Within DFT-r2SCAN, hexagonal Y(OH)3 is found to have an enthalpy of formation of -2.10 eV atom⁻¹. In the lab, it shows a formation enthalpy of -1413 kJ/mol (298 K).